DFT results

Within r²SCAN, Co$_7$Fe$_3$ (R$\bar{3}$m) is found to have a K$_0$ of 200 GPa.

Within r²SCAN, Al$_3$C$_4$LaSi (I4/m) is found to have a K$_0$ of 166 GPa.